Calculated properties

fluorine at the symmetric [1-10] tilt boundary Σ3 (112) of fcc rhodium, substitutional at Rh site, 5.65 solute atoms/nm²
functional: r2SCAN meta-GGA
nearest-neighbour F–Rh spacing (minimum): 2.13 Å
q_Bader(F solute): -0.65 e
increase in normal expansion over the pure, solute-free grain boundary: -0.01 Å